Simulation summary

r2SCAN run on bixbyite In2O3 [Ia-3], As on In's site, charge +2, on the In site with 6 O at 2.18 Å, atom: In with 6 O at 2.10 to 2.35 Å, 3.3 Å from the defect finished: In Bader charge q (ground state) = 1.92 e, Bader charge difference Δq of In (defective minus pristine crystal) = -0.01 e